Simulation summary

antifluorite Mg2Ge (Fm-3m), Ru substituting for Mg, 1 in 32; MS1 (remark: doubtful); net spin magnetic moment per cell: 2 Bohr magnetons; maximum site-projected spin moment: 1.328 Bohr magnetons
ScPbIO6 (P312), neutral H_i defect, supercell size: 27 atoms; r2SCAN meta-GGA; net spin magnetic moment per cell: 1 Bohr magnetons; maximum site-projected spin moment: 0.173 Bohr magnetons
Rb3Mn2Br7 (I4/mmm), neutral Va_Rb defect (12-fold site), supercell size: 24 atoms; r2SCAN+rVV10 (remark: not the ground state); net spin magnetic moment per cell: 19 Bohr magnetons; maximum site-projected spin moment: 4.480 Bohr magnetons
Ba3NiSb2O9 (P-3m1), neutral Cu_i defect, supercell size: 30 atoms; r2SCAN+rVV10 (remark: doubtful: the moment doesn't fit the electron count, so bands are partly filled on this k-mesh); net spin magnetic moment per cell: 3.122 Bohr magnetons; maximum site-projected spin moment: 1.693 Bohr magnetons
HfSiO4 (I41/amd), C substituting for O, 1 in 24; DFT (PBEsol); net spin magnetic moment per cell: 2 Bohr magnetons; maximum site-projected spin moment: 0.728 Bohr magnetons
ferrous pyrophosphate (C2/m), Sb_P defect, substitution level 1/6; HSE06 hybrid DFT; net spin magnetic moment per cell: 24 Bohr magnetons; maximum site-projected spin moment: 3.736 Bohr magnetons
LiNbO3-type ZnGeO3 (R3c), Au substituting for Zn, 1 in 8; mTASK; net spin magnetic moment per cell: 1 Bohr magnetons; maximum site-projected spin moment: 0.547 Bohr magnetons
tetragonal strontium titanate, Bi_Ti defect, substitution level 1/8; HLE17 (remark: doubtful); net spin magnetic moment per cell: 0.111 Bohr magnetons; maximum site-projected spin moment: 0.021 Bohr magnetons
TiCoGe (P31m), Ru_Ge defect (next to 3 Co and 6 Ti), substitution level 1/9; r2SCAN meta-GGA (remark: doubtful: the cells may be in different spin or electronic states, so their differences needn't come from the stated change); net spin magnetic moment per cell: 10.14 Bohr magnetons; maximum site-projected spin moment: 1.593 Bohr magnetons
CsFeGaF6 (P312), neutral Va_F defect, supercell size: 27 atoms; DFT (PBEsol); net spin magnetic moment per cell: 13 Bohr magnetons; maximum site-projected spin moment: 3.663 Bohr magnetons
calcium gallate (Fd-3m), Na_Ca defect, substitution level 1/4; r2SCAN+D3(BJ)-ATM; net spin magnetic moment per cell: 1 Bohr magnetons; maximum site-projected spin moment: 0.210 Bohr magnetons
Ba2GaSnP (P-1), neutral Va_Ba defect (3-fold site), supercell size: 30 atoms; DFT (PBEsol) (remark: doubtful); net spin magnetic moment per cell: 0.456 Bohr magnetons; maximum site-projected spin moment: 0.046 Bohr magnetons